Simulation summary

When a (1 1 0) slab of cubic Rb<sub>3</sub>HTe (space group Pm-3m, #221) (atoms: as cut) is calculated with r2SCAN+rVV10, the semilocal ionisation energy is 2.13 eV and the semilocal electron affinity is -1.07 eV.
When a (0 0 1) slab of orthorhombic RhBiBa<sub>2</sub>O<sub>5</sub> (space group Cmcm, #63) is calculated with r2SCAN+rVV10 (remark: from the mean of two faces 0.7 eV apart; the crystal distorts in a learned potential), the semilocal ionisation energy is 2.48 eV and the semilocal electron affinity is 2.25 eV.
When the (100) surface of BaSi2O2N2 (space group Pbcn) is calculated with r2SCAN meta-GGA, the semilocal ionisation energy is 2.56 eV and the semilocal electron affinity is -0.96 eV.
When a (2 0 -1) slab of monoclinic nickel metavanadate (NiV<sub>2</sub>O<sub>6</sub>) (space group C2/m, #12) is calculated with r2SCAN+U+rVV10, the semilocal ionisation energy is 9.24 eV and the semilocal electron affinity is 6.72 eV.
When the (10-10) surface of Rb2KRh2I9 (space group P-3m1) (against: TiO2) is calculated with r2SCAN+rVV10 (remark: about 0.5 eV more on a face of like energy; the crystal distorts in a learned potential), the semilocal ionisation energy is 5.38 eV and the semilocal electron affinity is 4.38 eV.
When the (001) surface of TlCl3 (space group C2/m) is calculated with r2SCAN+rVV10, the semilocal ionisation energy is 8.37 eV and the semilocal electron affinity is 5.83 eV.
When a (0 0 1) slab of tetragonal ordered Mg<sub>0.5</sub>Hg<sub>0.5</sub>S (space group P-4m2, #115) is calculated with r2SCAN+rVV10, the semilocal ionisation energy is 6.43 eV and the semilocal electron affinity is 5.48 eV.
We ran r2SCAN+rVV10 on a (1 0 0) slab of tetragonal GeSi<sub>2</sub>O<sub>6</sub> (space group P4<sub>2</sub>/mnm, #136) (against: GaAs) (remark: about 0.8 eV less on a face of like energy) and found that its semilocal ionisation energy is 8.74 eV and its semilocal electron affinity is 4.04 eV.